Calculated properties

We ran r2SCAN meta-GGA on Zn_{Al}^× in Y2ZnAl [Amm2, orthorhombic] (24-atom host supercell, chemical potentials taken from the elemental phases) and found that its formation energy is 0.24 eV.
When V_{S}^× (site 1 of 2) in a sheet of HfTiSnS6 (36-atom supercell) is calculated with HISS+SOC, the electron affinity is 5.37 eV.
We ran DFT (PBEsol) on V_{O}^× (site 4 of 4) in WTiO4 [P21, monoclinic] (24-atom supercell) and found that its density of states within about 0.4 eV of the Fermi level is 0.388 states/eV per atom.
We ran r2SCAN meta-GGA on the (100) surface plane of Fe2Co5Si [Pbam, orthorhombic] (d_slab = 4.8 Å) and found that its calculated band gap is 0.00 eV.
When ZrReS4 [C2/m, monoclinic] is calculated with r2SCAN+rVV10, the volume is 20.1 Å³ per atom.
We ran HSE06 hybrid DFT on the (001) surface plane of Pt2Ni5 [C2/m, monoclinic] (d_slab = 17.0 Å) (remark: doubtful: the cells may be in different spin or electronic states, so their differences needn't come from the stated change) and found that its magnetic moment is 0.79 μB per atom.
When Pt_{Pd} (next to 4 Hf and 8 Pd) in HfMnPd6 [P4/mmm, tetragonal] (1 in every 24 substituted) is calculated with DFT (PBEsol), the substitution energy is -0.31 eV.
When Hf_{Au} in purple gold (AuAl2) (1 in every 16 substituted) is calculated with MACE-MPA-0 (machine-learned potential), the substitution energy is 3.47 eV.
When the (100) surface of CdSn2Te3 [I4/mmm] (8.8 Å film) is calculated with r2SCAN meta-GGA, the electron affinity is 4.23 eV.
We ran DFT (PBEsol) on V_{Mg}^× in CsRbMgSn [Amm2, orthorhombic] (32-atom supercell) (remark: doubtful) and found that its net spin moment of the cell is 0.499 μB and its largest spin moment on one atom is 0.134 μB.
We ran r2SCAN+rVV10 on Cl_{Se} (site 2 of 2) in a sheet of ordered MoS1.25Se0.5Te0.25 (1 in every 8 substituted) (remark: doubtful) and found that its calculated widest gap near the Fermi level is 1.017 eV.
When In6NAs5 [Cm, monoclinic] is calculated with r2SCAN meta-GGA, the lattice constant a is 7.223 Å, the lattice constant b is 12.57 Å and the lattice constant c is 7.224 Å.
We ran SevenNet-0 (machine-learned potential) on As_{Ge} in BaPdSiGe2 [I4mm, tetragonal] (1 in every 10 substituted) and found that its substitution energy is -0.16 eV.
When Ar_{i}^× in AuAlS2 [R-3m, rhombohedral] (64-atom host supercell, chemical potentials taken from the elemental phases) is calculated with DFT (PBEsol), the formation energy is 2.29 eV.
When the (001) surface plane of Sc3SeS2 [Immm, orthorhombic] (d_slab = 16.7 Å) is calculated with DFT-LDA, the work function is 3.25 eV.
When Rh_{V} in D022 VAl3 (1 in every 9 substituted) is calculated with r2SCAN meta-GGA, the substitution energy is -0.45 eV.
We ran MACE-MPA-0 (machine-learned potential) on the (110) surface plane of MgScRhZn [F-43m, cubic] (d_slab = 9.0 Å) and found that its surface energy is 1.08 J/m².
We ran DFT (PBEsol) on Ag2Sn3SiAs6 [P1] and found that its density is 5.612 g/cm³, its mean distance to the nearest neighbour is 2.483 Å, its lattice constant a is 7.224 Å, its lattice constant b is 7.241 Å, its lattice constant c is 7.268 Å and its mean distance from Sn to its 4 nearest neighbours is 2.647 Å.
When WSnF5 [C2/c] is calculated with TASK, the calculated band gap is 0.00 eV.
We ran r2SCAN meta-GGA on the (110) surface plane of InAl5 [P4/mmm, tetragonal] (d_slab = 10.4 Å) and found that its calculated band gap is 0.00 eV.
When B_{N} in Ti4ZnInN2 [P-6m2, hexagonal] (1 in every 8 substituted) is calculated with r2SCAN meta-GGA, the density of states within about 0.4 eV of the Fermi level is 0.439 states/eV per atom.
When the (010) surface plane of double perovskite Sr2ScSbO6 [P21/c, monoclinic] (d_slab = 8.5 Å) is calculated with r2SCAN meta-GGA, the electron affinity is 3.56 eV.
When Sr3Al2MoO9 [P-3m1, trigonal] is calculated with TM, the calculated widest gap near the Fermi level is 1.434 eV and the calculated gap between filled and empty levels is 1.434 eV.
We ran HSE06 hybrid DFT on the (110) surface of CdCN2 [I-42d] (10.3 Å film) and found that its calculated smallest direct gap is 4.001 eV.
We ran r2SCAN meta-GGA on Sc4SnBiN2 [P-6m2] and found that its lattice constant a is 3.339 Å, its lattice constant c is 14.36 Å, its density is 6.413 g/cm³, its mean distance to the nearest neighbour is 2.459 Å and its shortest distance between two atoms is 2.235 Å.
We ran PET-OMat-S (machine-learned potential) on Cu3AgSb4 [Cm, monoclinic] and found that its elastic Debye temperature is 191.0 K.
When Ir_{In} (site 1 of 2) in InSb-IV [Cmcm, orthorhombic] (1 in every 12 substituted) is calculated with DFT (PBEsol), the substitution energy is 0.93 eV.
We ran HSE06 hybrid DFT on the (101) surface of Ti4Ru5Sn [P4/mmm] (9.0 Å film) and found that its calculated band gap is 0.00 eV.
We ran DFT (PBEsol) on Hf8B5C3 [I4/mmm, tetragonal] and found that its density of states within about 0.4 eV of the Fermi level is 0.395 states/eV per atom.
When a (100) film of PtSiS (about 9 Å thick, with tellurium in place of the outermost sulfur) is calculated with HSE06 hybrid DFT, the ionization energy is 5.02 eV.
We ran HSE06 hybrid DFT on Zn_{Al} in Ir7Al [Fm-3m, cubic] (1 in every 4 substituted) and found that its substitution energy is 1.69 eV.
We ran HSEsol on Zn substituting for Sn (6-fold site) in LaRuSn3 [I4mm] (1 in 15) and found that its density of states within about 0.4 eV of the Fermi level is 0.352 states/eV per atom.